Ba2ClGaO7Si2 (space group P4bm, #100); HSE06; elastic modulus E at the HSE06 level: 131 GPa; shear modulus G: 51.2 GPa; bulk modulus calculated with the HSE06 hybrid functional: 98 GPa; isotropic aggregate Poisson's ratio: 0.277
Ac2F4HfNi2Sb2 (space group P-3m1, #164); HSE06; elastic modulus E at the HSE06 level: 112 GPa; elastic shear modulus μ at the HSE06 level: 42 GPa; bulk modulus calculated with the HSE06 hybrid functional: 103 GPa; specific acoustic impedance: 37.7 MRayl
AlO4Re (space group C2/m, #12); HSE06; elastic modulus E at the HSE06 level: 353 GPa; elastic shear modulus μ at the HSE06 level: 139 GPa; bulk modulus: 260 GPa
B3Be3MgO18P3Ti (space group P-6c2, #188); HSE06; elastic modulus E at the HSE06 level: 255 GPa; elastic shear modulus μ at the HSE06 level: 100 GPa; bulk modulus calculated with the HSE06 hybrid functional: 192 GPa; specific modulus: 90.5 GPa cm³/g